## tetragonal yttrium bismuth phosphide Y₅Bi₄P in I4/m
r²SCAN+rVV10 results
interband ε2 at 0.5 eV: 5.1
interband ε2 at 0.75 eV: 3.1
interband ε2 at 1 eV: 11
interband ε2 at 1.25 eV: 15
interband ε2 at 1.5 eV: 13
interband ε2 at 2 eV: 12

## Sr2NiRhO6 in I4/m
r²SCAN+U results
K0: 148 GPa

## hexagonal intermetallic Y₃PtGa₃Sn₂ in P-62m
r²SCAN results
mean Bader basin volume V_Bader of Y: 16.7 Å³
mean Bader basin volume V_Bader of Pt: 25.7 Å³
mean Bader basin volume V_Bader of Ga: 19.4 Å³
mean Bader basin volume V_Bader of Sn: 32.7 Å³

## rhombohedral intermetallic CaPd₄AlSn₂ in R-3m
r²SCAN results
Ca 3d PDOS at EF (states/eV/Ca atom): 0.34
Pd 4d PDOS at EF (states/eV/Pd atom): 0.23
Al 3p PDOS at EF (states/eV/Al atom): 0.20
Sn 5s PDOS at EF (states/eV/Sn atom): 0.074
Sn 5p PDOS at EF (states/eV/Sn atom): 0.50

## monoclinic copper zinc gold fluoride CuZnAuF₆ in C2/c
r²SCAN results
mean Bader basin volume V_Bader of Cu: 9.1 Å³
mean Bader basin volume V_Bader of Zn: 8.7 Å³
mean Bader basin volume V_Bader of Au: 19.6 Å³
mean Bader basin volume V_Bader of F: 13.6 Å³

## Zr3C2S in P63/mmc
r²SCAN results
color coordinate L*: 72
a* (CIELAB colour): 3
CIELAB b* (+ yellow, − blue): 12
C*: 12

## cubic intermetallic LaYRhZn in F-43m
r²SCAN results
E_form: -0.5 eV atom⁻¹

## tetragonal copper niobium vanadium selenide Cu₁₅Nb₂V₃Se₂₀ in P-42m
r²SCAN results
atomic volume: 22 Å^3/atom